HISS gives NiGeP3(0 1 0) surface in Cc (d_slab = 21.1 Å) (remark: doubtful: it includes the strain energy of another functional's geometry) a surface energy of 0.66 J/m2.
r²SCAN+rVV10 gives the (010) surface of Co2Pt6Ni in Fmmm (22.5 Å film) (remark: doubtful: it includes the strain energy of another functional's geometry) a surface energy of 2.11 J/m2.
HSE06 gives CaPtZn3(1 1 0) surface in Cmcm (d_slab = 20.5 Å) (remark: doubtful: it includes the strain energy of another functional's geometry) a surface energy of 0.96 J/m2.
r²SCAN predicts that Y2ScN3(11-20) surface in P-3m1 (d_slab = 8.4 Å) has a surface energy of 2.52 J/m2.
MACE-MPA-0 (machine-learned potential) predicts that Sc2S2Te(0 1 0) surface in Immm (d_slab = 7.6 Å) has a surface energy of 0.32 J/m2.
GGA-PBEsol gives SrNi2Si2(1 0 1) surface in I4/mmm (d_slab = 11.2 Å) a surface energy of 1.35 J/m2.
GGA-PBEsol predicts that the (100) surface of CaFeNiAs2 in I-4m2 (4.0 Å film) (remark: not the ground state; doubtful: this method may have relaxed the cell to another structure than the given one) has a surface energy of 1.09 J/m2.
HSE06 predicts that the (110) surface of Cs2ThH2S4 in P-1 (9.8 Å film) has a surface energy of 0.29 J/m2.
HSE06 gives the (110) surface of Au5Sn4 in I4/m (14.4 Å film) (remark: doubtful: it includes the strain energy of another functional's geometry) a surface energy of 0.37 J/m2.
GGA-PBEsol gives a (1 0 0)-oriented surface of okayamalite (Ca2B2SiO7) (d_slab = 3.5 Å) a surface energy of 1.01 J/m2.
HSE06 predicts that MgScZnIn(1 1 0) surface in F-43m (d_slab = 12.0 Å) (remark: doubtful: it includes the strain energy of another functional's geometry) has a surface energy of 0.89 J/m2.
r²SCAN gives TiNbO4(1 1 0) surface in I4_1md (d_slab = 7.1 Å) a surface energy of 0.91 J/m2.
MACE-MPA-0 (machine-learned potential) predicts that SrFe2P2(1 0 1) surface in I4/mmm (d_slab = 3.6 Å) has a surface energy of 1.48 J/m2.
MACE-MPA-0 (machine-learned potential) gives the (001) surface of CoCr2Te4 in C2/m (11.6 Å film) a surface energy of 0.79 J/m2.
GGA-PBEsol gives zeta′-Au5Sn(10-10) surface (d_slab = 5.9 Å) a surface energy of 0.86 J/m2.
SG4 predicts that La2Au(0 0 1) surface in Pnma (d_slab = 18.8 Å) (remark: doubtful: it includes the strain energy of another functional's geometry) has a surface energy of 0.91 J/m2.
HSE06 gives ZnSeF(1 0 0) surface in C2 (d_slab = 13.6 Å) a surface energy of 0.31 J/m2.
HSE06 gives FrGaS2(0 0 1) surface in C2/c (d_slab = 10.9 Å) a surface energy of 0.38 J/m2.
r²SCAN predicts that Co5Ni2(0 0 1) surface in C2/m (d_slab = 16.2 Å) has a surface energy of 2.66 J/m2.
HISS gives Sr2Rh(1 1 0) surface in Fm-3m (d_slab = 10.2 Å) (remark: doubtful: it includes the strain energy of another functional's geometry) a surface energy of 0.53 J/m2.
vdW-DF2 predicts that the (11-20) surface of MgPb4S2Se3 in R3m (8.3 Å film) (remark: doubtful: it includes the strain energy of another functional's geometry) has a surface energy of 0.27 J/m2.
GGA-PBEsol predicts that Ni2Si(0 1 0) surface in Pmmn (d_slab = 9.4 Å) has a surface energy of 2.21 J/m2.
r²SCAN gives ordered Mg0.5Zn0.5S(1 1 0) surface in I-42d (d_slab = 3.9 Å) a surface energy of 0.51 J/m2.
r²SCAN+rVV10 gives WNi4(1 0 1) surface in I4/m (d_slab = 6.0 Å) a surface energy of 3.53 J/m2.